DFT results

pair of bare Cu(111) and, as its reference, amorphous InGaZnO4 with 6.9 OH/nm², initial uptake of HfCl4 with no inhibitor, partial pressure of the precursor: 10 Pa by transition-state theory on optB88-vdW//r²SCAN+rVV10 (no better than guessing on published processes) (remark: r2SCAN+rVV10 missed its lab check on sticking probabilities; first steps on ideal surfaces, not a film's selectivity; one patch of a glass that a learned potential made; the limits are for a further step that takes 1 s or no time; the slab has a lower form; this approach missed its lab check on selectivity; uptake on InGaZnO4 may be too high) => lower limit of log_10[R_uptake(Cu(111))/R_uptake(InGaZnO4)] at 150 °C -8.1, lower limit of log_10[R_uptake(Cu(111))/R_uptake(InGaZnO4)] at 250 °C -9.6, lower limit of log_10[R_uptake(Cu(111))/R_uptake(InGaZnO4)] at 350 °C -10.6, upper bound on log10 of the uptake-rate ratio, Cu(111) to InGaZnO4, at 150 °C 0.0, upper bound on log10 of the uptake-rate ratio, Cu(111) to InGaZnO4, at 250 °C 0.0, upper bound on log10 of the uptake-rate ratio, Cu(111) to InGaZnO4, at 350 °C 0.0